Simulation summary

Within r²SCAN, the (010) facet of LiTaO$_{3}$ [No. 62] is found to have an ionization potential of 5.47 eV.
The (110) surface of AgBS2 [I-42d] was studied in r²SCAN, where its ionization potential equals 5.88 eV.
Within r2SCAN+rVV10, the (100) facet of NaErTi$_{2}$O$_{6}$ [No. 26] (remark: 4f levels left out) is found to have an ionization potential of 5.81 eV.
The (100) facet of SiSeS [No. 14] was studied in r²SCAN, where its ionization potential equals 6.48 eV.
Within r²SCAN, the (2-1-12) facet of BaGaIO$_{6}$ [No. 149] is found to have an ionization potential of 6.16 eV.
Within r²SCAN, the (010) surface of Ba4GaTaO8 [Cmmm] is found to have an ionization potential of 3.23 eV.
The (001) facet of scheelite-type BaWO$_{4}$ [No. 88] was studied in r²SCAN, where its ionization potential equals 7.20 eV.
The (100) facet of SnS$_{2}$O$_{6}$F$_{2}$ [No. 14] was studied in r²SCAN, where its ionization potential equals 7.08 eV.
The (001) facet of KGe$_{3}$As$_{3}$ [No. 62] was studied in r2SCAN+rVV10, where its ionization potential equals 3.19 eV.
Within r²SCAN, the (31-1) facet of Sr$_{2}$Pb$_{3}$O$_{8}$ [No. 12] is found to have an ionization potential of 6.35 eV.
The (10-10) surface of K6PbSe4 [P63mc] was studied in r²SCAN, where its ionization potential equals 2.97 eV.
The (110) facet of SnSi$_{2}$O$_{6}$ [No. 15] was studied in r²SCAN, where its ionization potential equals 7.58 eV.